DFT results

| crystal | symmetry | case | theory | result |
|---|---|---|---|---|
| LiAg3HfSe4 | #215 | - | r2SCAN+SOC | harmonic mean of the directional hole effective masses 0.623 m_e |
| Rb2AuH5 | #107 | +2.4% isotropic strain within the (001) plane | G0W0+BSE | binding energy E_bind of the lowest momentum-direct exciton 1.469 eV; spectral position of the lowest-energy bright exciton 3.059 eV |
| Zr2TiAu | #123 | +1.6% isotropic strain within the (100) plane | DFT-PBEsol | calculated electronic band gap 0.00 eV |
| In4Bi | P-3m1 | - | DFT-HSE06 | formation energy 0.03 eV per atom |